DFT results

| Formula | Space group | Method | Remark | Formation energy per atom [eV per atom] | observed |
|---|---|---|---|---|---|
| HfSi5N8 | R-3m | LDA | doubtful: it includes the strain energy of another functional's geometry | -1.23 | - |
| Ti6C5N | P-3m1 | LAK | doubtful: it includes the strain energy of another functional's geometry | -1.12 | - |
| Sb2S3 | Pnma | LDA | doubtful: it includes the strain energy of another functional's geometry | -0.38 | formation enthalpy -141.8 kJ/mol (298 K) |
| NbSbF | R3m | PBE+D3(BJ) | - | -0.99 | - |
| Ge4S2SeTe | Pm | LDA | - | -0.23 | - |
| SiSn | P63mc | GGA-PBE | doubtful: it includes the strain energy of another functional's geometry | 0.16 | - |
| ZrWC | P42/mcm | LDA | doubtful: it includes the strain energy of another functional's geometry | 0.02 | - |
| K2LiMnF6 | Fm-3m | LAK | doubtful: it includes the strain energy of another functional's geometry | -3.16 | - |
| In3GaP4 | Cm | AM05 | doubtful: it includes the strain energy of another functional's geometry | -0.23 | - |
| AlGaN2 | P3m1 | MACE-MPA-0 (machine-learned potential) | - | -0.99 | - |
| PdPtSbP | P3m1 | PET-OMAD-S (machine-learned potential) | - | -0.31 | - |
| Cd2ZnS2Se | P3m1 | LDA | - | -0.67 | - |
| Ge2C | Imma | LDA | - | 0.59 | - |
| Zr2GeSiO8 | Cmm2 | LAK | doubtful: it includes the strain energy of another functional's geometry | -2.94 | - |
| Ti3CN2 | C2/m | PET-OMAD-S (machine-learned potential) | - | -1.66 | - |
| TiWCr2C2 | P4mm | GGA-PBE | doubtful: it includes the strain energy of another functional's geometry | -0.32 | - |
| TaAs | Fm-3m | GGA-PBEsol | - | -0.01 | - |
| Tl2ZnZrS4 | C2/m | GGA-PBE | - | -0.85 | - |
| Ca2NbSnO6 | P4/mmm | SevenNet-l3i5 (machine-learned potential) | - | -2.35 | - |
| BiSbSeTe2 | R3m | PET-OMat-S+D3(BJ) (machine-learned potential) | - | -0.25 | - |
| CoPdGeSi | P21 | LDA | doubtful: it includes the strain energy of another functional's geometry | -0.36 | - |
| HfWCAl | R3m | MACE-MPA-0 (machine-learned potential) | - | -0.37 | - |
| Ag5CuSn2 | Pmm2 | rSCAN | doubtful: it includes the strain energy of another functional's geometry | 0.06 | - |
| SbInSe2Te | R3m | LDA | doubtful: it includes the strain energy of another functional's geometry | -0.27 | - |